First-principles data

Y4AgAl3 (P4/mmm) by PET-MAD-S 1.6 (machine-learned potential) (remark: without LO-TO splitting) => top zone-centre optical mode 240 cm-1
CoNiPdPt (I-4m2) by EAM (force field) (remark: without LO-TO splitting) => top zone-centre optical mode 258 cm-1
AgAl₂Ni (P4/mmm) by MACE-MPA-0 (machine-learned potential) (remark: without LO-TO splitting) => top zone-centre optical mode 305 cm-1
Pd₂PtSe₃Te₃ (P3m1) by GGA-PBEsol (remark: without LO-TO splitting) => top zone-centre optical mode 204 cm-1
Fe₂MnNi₂ (R-3m) by PET-OMat-S (machine-learned potential) (remark: without LO-TO splitting) => top zone-centre optical mode 266 cm-1
Br₃ClMgRb₂ (Immm) by GGA-PBEsol (remark: without LO-TO splitting) => top zone-centre optical mode 266 cm-1
CoFeGaSi (F-43m) by PET-OMat-S (machine-learned potential) (remark: without LO-TO splitting) => top zone-centre optical mode 292 cm-1
AsSe₅Y₆ (C2/m) by GGA-PBEsol (remark: without LO-TO splitting) => top zone-centre optical mode 227 cm-1
CaMg₅Y₄ (P4/mmm) by GGA-PBEsol (remark: without LO-TO splitting) => top zone-centre optical mode 227 cm-1
Fe₃Ni₂Pt₄ (C2/m) by GGA-PBEsol (remark: without LO-TO splitting) => top zone-centre optical mode 248 cm-1
AgGaZn₂ (P4/mmm) by GGA-PBEsol (remark: without LO-TO splitting) => top zone-centre optical mode 192 cm-1
LaP₂Sb (Cm) by SevenNet-0 (machine-learned potential) (remark: without LO-TO splitting) => top zone-centre optical mode 273 cm-1
half-Heusler CoGeNb by SevenNet-0 (machine-learned potential) (remark: without LO-TO splitting) => top zone-centre optical mode 204 cm-1
BaInRh₂ (P6₃/mmc) by GGA-PBEsol (remark: without LO-TO splitting) => top zone-centre optical mode 215 cm-1
LaPt3Sb (I4mm) by PET-OMat-S (machine-learned potential) (remark: without LO-TO splitting) => top zone-centre optical mode 219 cm-1
Mo2Ru3Ni (P3m1) by GGA-PBEsol (remark: without LO-TO splitting) => top zone-centre optical mode 257 cm-1